compound, case, theory, remark, result
loss of one H from SiH2OC(CH3)(CHC(CH3)(O))* to form SiHOC(CH3)(CHC(CH3)(O))* and H* on molybdenum (111), -, harmonic transition-state theory on RPBE//rev-vdW-DF2, -, "log₁₀ of the forward rate constant k_f (s⁻¹) at 200 °C 11.1; log₁₀ of the forward rate constant k_f (s⁻¹) at 300 °C 11.5; log₁₀ of the forward rate constant k_f (s⁻¹) at 400 °C 11.7; common logarithm of the rate constant of the back reaction in s⁻¹ per site, at 300 °C and unit coverages 8.6"
reaction Sc(CH3NC(CH3)NCH2)(Me-amd)2* → Sc(Me-amd)2* + CH3NC(CH3)NCH2* on Al/Sc-terminated Al3Sc(111), "Me-amd: N,N'-dimethylacetamidinate", harmonic transition-state theory on optB88-vdW//rev-vdW-DF2, "the same calculation in rev-vdW-DF2 missed its lab check on barriers; the barrier may be too low, as DFT didn't follow the whole path", "log₁₀ of the forward rate constant k_f (s⁻¹) at 200 °C 6.7; log₁₀ of the forward rate constant k_f (s⁻¹) at 300 °C 7.7; log₁₀ of the forward rate constant k_f (s⁻¹) at 400 °C 8.4; common logarithm of the rate constant of the back reaction in s⁻¹ per site, at 300 °C and unit coverages 4.6"
the reaction MoO(NH2)(OH)* → MoO2(NH2)* + H* on Mo/N-terminated β-Mo2N(001), -, harmonic transition-state theory on r²SCAN+rVV10//rev-vdW-DF2, the same calculation in rev-vdW-DF2 missed its lab check on barriers, "log₁₀ of the forward rate constant k_f (s⁻¹) at 200 °C 2.8; log₁₀ of the forward rate constant k_f (s⁻¹) at 300 °C 4.6; log₁₀ of the forward rate constant k_f (s⁻¹) at 400 °C 5.8; common logarithm of the rate constant of the back reaction in s⁻¹ per site, at 300 °C and unit coverages -1.4"
the reaction NCCN* → 2 CN* on Ir(211), -, harmonic transition-state theory on optB88-vdW//rev-vdW-DF2, the same calculation in rev-vdW-DF2 missed its lab check on barriers, "log₁₀ of the forward rate constant k_f (s⁻¹) at 200 °C 8.5; log₁₀ of the forward rate constant k_f (s⁻¹) at 300 °C 9.4; log₁₀ of the forward rate constant k_f (s⁻¹) at 400 °C 10.1; common logarithm of the rate constant of the back reaction in s⁻¹ per site, at 300 °C and unit coverages -0.9"
CH3NH2* → CH3NH* + H* on W(110), -, harmonic transition-state theory on RPBE//rev-vdW-DF2, -, "log₁₀ of the forward rate constant k_f (s⁻¹) at 200 °C 3.9; log₁₀ of the forward rate constant k_f (s⁻¹) at 300 °C 5.5; log₁₀ of the forward rate constant k_f (s⁻¹) at 400 °C 6.6; common logarithm of the rate constant of the back reaction in s⁻¹ per site, at 300 °C and unit coverages -0.9; common logarithm of the reaction probability per molecule striking the surface from the gas at 300 °C -5.1"
the reaction CH2C(CH)O* + O* → CH2C(C)O* + OH* on Ru(0001), -, harmonic transition-state theory on RPBE//rev-vdW-DF2, -, "log10 k_fwd (s⁻¹ per site, unit coverages) at 200 °C -1.8; log10 k_fwd (s⁻¹ per site, unit coverages) at 300 °C 0.9; log10 k_fwd (s⁻¹ per site, unit coverages) at 400 °C 2.7; common logarithm of the rate constant of the back reaction in s⁻¹ per site, at 300 °C and unit coverages 4.4"
HCOO* → CO2* + H* on Rh(111) precovered with 6.0 CO/nm², slab area 1.01 × 10⁻¹⁴ cm² per cell, harmonic transition-state theory on RPBE//rev-vdW-DF2, "the barrier may be too high, as the path starts above the reactants' lowest state", "log₁₀ of the forward rate constant k_f (s⁻¹) at 200 °C 6.5; log₁₀ of the forward rate constant k_f (s⁻¹) at 300 °C 7.8; log₁₀ of the forward rate constant k_f (s⁻¹) at 400 °C 8.7; common logarithm of the rate constant of the back reaction in s⁻¹ per site, at 300 °C and unit coverages 1.7"
reaction of adsorbed MoCl5 with adsorbed H to give adsorbed MoCl4 and HCl on the Si-terminated hexagonal MoSi2(10-11) surface, -, harmonic transition-state theory on rev-vdW-DF2, "this method missed its lab check on barriers; the surface itself rearranges; the saddle is only one stage's, and another may be higher; DFT didn't follow the whole path", "log10 k_fwd (s⁻¹ per site, unit coverages) at 200 °C -1.5; log10 k_fwd (s⁻¹ per site, unit coverages) at 300 °C 1.3; log10 k_fwd (s⁻¹ per site, unit coverages) at 400 °C 3.3; common logarithm of the rate constant of the back reaction in s⁻¹ per site, at 300 °C and unit coverages 6.7"
reaction H2* + Br* → HBr* + H* on Si-terminated C49-TiSi2(021) (axes a < c < b), -, harmonic transition-state theory on RPBE//rev-vdW-DF2, -, "log10 k_fwd (s⁻¹ per site, unit coverages) at 200 °C -5.7; log10 k_fwd (s⁻¹ per site, unit coverages) at 300 °C -3.1; log10 k_fwd (s⁻¹ per site, unit coverages) at 400 °C -1.2; common logarithm of the rate constant of the back reaction in s⁻¹ per site, at 300 °C and unit coverages 7.0"
"*SiH2F2 → *SiHF2 + *H on t-WSi2(112) (tetragonal phase, Si-terminated)", -, harmonic transition-state theory on RPBE//rev-vdW-DF2, -, "log₁₀ of the forward rate constant k_f (s⁻¹) at 200 °C 5.8; log₁₀ of the forward rate constant k_f (s⁻¹) at 300 °C 6.7; log₁₀ of the forward rate constant k_f (s⁻¹) at 400 °C 7.4; common logarithm of the rate constant of the back reaction in s⁻¹ per site, at 300 °C and unit coverages -2.1; common logarithm of the reaction probability per molecule striking the surface from the gas at 300 °C -9.4"
the reaction chd* → cyclo[CH2CHCHCHCHCH]* + H* on Co(0001), "chd: 1,3-cyclohexadiene", harmonic transition-state theory on rev-vdW-DF2, this method missed its lab check on barriers, "log₁₀ of the forward rate constant k_f (s⁻¹) at 200 °C 12.6; log₁₀ of the forward rate constant k_f (s⁻¹) at 300 °C 12.7; log₁₀ of the forward rate constant k_f (s⁻¹) at 400 °C 12.7; common logarithm of the rate constant of the back reaction in s⁻¹ per site, at 300 °C and unit coverages 7.2; common logarithm of the reaction probability per molecule striking the surface from the gas at 300 °C 0.0"
the reaction CH2CH* → CH2C* + H* on Co/Si-terminated CoSi2(110), -, harmonic transition-state theory on r²SCAN+rVV10//rev-vdW-DF2, the same calculation in rev-vdW-DF2 missed its lab check on barriers, "log₁₀ of the forward rate constant k_f (s⁻¹) at 200 °C 1.3; log₁₀ of the forward rate constant k_f (s⁻¹) at 300 °C 3.6; log₁₀ of the forward rate constant k_f (s⁻¹) at 400 °C 5.2; common logarithm of the rate constant of the back reaction in s⁻¹ per site, at 300 °C and unit coverages 9.0"